Calculated properties

With r2SCAN meta-GGA, we obtain for HfTiPd intermetallic (#123) an electric field gradient Vzz at Hf of 4.08 ×10²¹ V/m², an asymmetry parameter of the electric field gradient at Hf of 0.00, a magnitude of CQ(Hf) of 332 MHz, a highest Hf NQR frequency of 71.2 MHz, an electric field gradient Vzz at Ti of 1.39 ×10²¹ V/m² and an asymmetry parameter of the electric field gradient at Ti of 0.00.
Calculations on CsPb2F7 (Cmmm) with r2SCAN meta-GGA yield an electric field gradient Vzz at Cs of -7.01 ×10²¹ V/m², an asymmetry parameter of the electric field gradient at Cs of 0.86, a magnitude of CQ(Cs) of 0.582 MHz, a highest Cs NQR frequency of 0.115 MHz, an electric field gradient Vzz at Pb of 6.45 ×10²¹ V/m² and an asymmetry parameter of the electric field gradient at Pb of 0.39.